Relaxed structures from a DFT study of the reaction SiH3N(CH3)2* → SiH2N(CH3)2* + H* on Si-terminated NbSi2(10-12) precovered with 3.9 N(CH3)2 per nm²

They can include metastable forms and reference structures, such as a clean host or a free molecule. Learned potentials proposed many of the starting structures, and made any amorphous part.

A slab (C12H36N6Nb27Si60), relaxed in rev-vdW-DF2 with the first 45 atoms held:
141
Lattice="14.3393 0 0 -4.658 10.7008 0 0 0 25" pbc="T T F"
Si 10.837 1.617 6
Si 6.56 2.243 6.037
Si -0.275 5.184 6
Si 9.787 5.81 6.037
Si 2.952 8.751 6
Si -1.325 9.377 6.037
Si 13.782 0.504 6.487
Si 2.67 4.071 6.487
Si 5.897 7.638 6.487
Nb 8.364 0.541 6.881
Si 4.105 1.081 6.863
Nb 11.592 4.108 6.881
Si 7.332 4.648 6.863
Nb 0.479 7.674 6.881
Si 10.559 8.215 6.863
Nb 0.284 2.986 7.313
Nb 3.511 6.553 7.313
Nb 6.738 10.12 7.313
Nb 1.702 0.082 7.744
Nb 4.929 3.648 7.744
Nb 8.156 7.215 7.744
Si 9.119 3.031 7.763
Si -1.993 6.598 7.763
Si 1.234 10.165 7.763
Si 12.238 1.901 8.138
Si 1.126 5.468 8.138
Si 4.353 9.035 8.138
Si 6.803 2.023 8.588
Si 2.526 2.649 8.626
Si 10.03 5.59 8.588
Si 5.753 6.216 8.626
Si -1.082 9.157 8.588
Si 8.981 9.783 8.626
Si 9.748 0.911 9.076
Si -1.364 4.478 9.076
Si 1.863 8.045 9.076
Nb 4.331 0.947 9.47
Si 0.071 1.487 9.451
Nb 7.558 4.514 9.47
Si 3.298 5.054 9.451
Nb 10.785 8.081 9.47
Si 6.525 8.621 9.451
Nb 10.589 3.393 9.901
Nb -0.523 6.96 9.901
Nb 2.704 10.526 9.901
Nb 12.007 0.506 10.302
Si 5.078 3.419 10.312
Nb 0.893 4.058 10.313
Si 8.305 6.993 10.306
Nb 4.113 7.634 10.295
Si -2.797 10.593 10.319
Si 8.223 2.296 10.705
Si 11.449 5.855 10.713
Si 0.33 9.433 10.713
Si 12.832 3.069 11.192
Si 5.93 6.003 11.21
Si 1.726 6.625 11.179
Si 4.958 10.195 11.17
Si 2.728 2.452 11.27
Si 9.157 9.609 11.32
Si 5.72 1.331 11.704
Si 8.955 4.892 11.716
Si -2.139 8.461 11.748
Nb 0.323 1.402 11.996
Nb 3.554 4.939 12.011
Nb 6.758 8.525 12.04
Si 10.417 1.888 12.218
Si -0.719 5.436 12.158
Si 2.559 8.975 12.215
Nb 3.371 0.212 12.369
Nb 6.549 3.788 12.403
Nb 9.775 7.351 12.359
Nb 7.976 0.829 12.803
Si 12.24 0.304 12.907
Si 1.106 3.897 12.936
Nb 11.202 4.39 12.866
Si 4.381 7.396 12.9
Nb 0.124 7.923 12.885
Si 7.359 6.236 13.138
Si 4.223 2.625 13.194
Si -3.664 9.867 13.292
Si 8.791 3.223 13.55
Si -2.305 6.79 13.56
Si 1.035 10.394 13.563
Si 12.972 2.541 13.822
Si 1.951 6.211 13.771
Si 5.018 9.777 13.789
N 9.856 3.981 14.835
N -1.084 7.309 14.843
H 9.08 5.957 14.95
N -3.822 9.867 15.041
H -0.786 5.232 15.082
H 9.138 8.286 15.144
H -1.389 9.371 15.133
H 1.812 1.023 15.222
H 10.518 2.023 15.283
H 6.768 8.077 15.329
H 2.872 3.94 15.416
N 13.329 2.129 15.524
N 2.378 5.988 15.463
N 5.264 9.534 15.507
H 12.22 0.334 15.551
C 9.397 5.144 15.613
C -0.823 6.137 15.698
C -1.124 8.488 15.713
C 10.277 2.958 15.804
H 0.38 3.679 15.84
H 2.08 8.049 15.793
C 9.863 8.808 15.79
C 1.477 0.189 15.858
H 8.456 0.267 15.978
C 3.075 4.841 16.012
H 4.175 4.991 16.029
H -0.124 8.647 16.15
C 6.187 8.593 16.107
C 12.663 1.064 16.247
H 10.234 5.512 16.233
H 0.135 6.246 16.224
H 10.568 8.05 16.183
H 11.163 3.316 16.348
H 8.552 4.87 16.274
C 2.561 7.181 16.271
C -0.312 3.043 16.409
H -1.639 6.026 16.439
H 3.636 7.419 16.387
H -2.304 10.512 16.412
H 9.465 2.756 16.528
H -1.838 8.342 16.543
C 4.487 10.275 16.486
H 0.781 0.579 16.61
H 5.657 7.825 16.704
H 9.312 9.223 16.651
H 6.891 9.108 16.789
H 13.368 0.533 16.907
H 11.855 1.433 16.909
H -0.998 3.697 16.988
H 0.286 2.478 17.147
H 2.74 4.654 17.051
H 3.886 9.595 17.119
H 9.804 0.157 17.159
H 2.134 7.046 17.285
